Calculated properties

formula  case  functional  remark  result
gaseous Mo(NtBu)2Me  name: bis(tert-butylimido)(methyl)molybdenum  ωB97M-V//ωB97X-D3(BJ)  a ground state's spin is unsure  Mo 4d share of the extra electron's orbital in the relaxed anion 67 %; Mo 5s share of the extra electron's orbital in the relaxed anion 26 %; root-mean-square radius of the extra electron's orbital in the relaxed anion 1.6 Å
SiHCH2CHCH2 adsorbate on IrSi(011) with Si termination, indexed with axes b < a < c  -  r2SCAN+rVV10//rev-vdW-DF2  the same calculation in rev-vdW-DF2 missed its lab check  formation energy (against CH4(g), SiH4(g) and H2(g)) 0.68 eV
CH3OH adsorbed on Mo(111)  -  rev-vdW-DF2  -  shortest bond from adsorbate O to surface Mo 2.26 Å; C-H bond length within the adsorbate 1.10 Å; C-O bond length within the adsorbate 1.45 Å; O-H bond length within the adsorbate 0.99 Å
amorphous InGaZnO4 generated with a cooling rate of 270 K/ps  O atom (bonded to 1 In, 1 Ga and 2 Zn; 2.62 Å from the defect) at an O vacancy holding one H (charge +1; as H on metal; the missing O was bonded to 1 In and 2 Zn; nearest metals Zn at 1.8 Å, In at 2.2 Å, Zn at 2.3 Å, In at 2.8 Å and Ga at 3.1 Å)  HSE06 on r2SCAN geometries  such values missed their lab check; a learned potential made the glass; includes a lasting rearrangement of the glass; the sign means little, as η is near 1  quadrupole coupling C_Q of ¹⁷O -3.42 MHz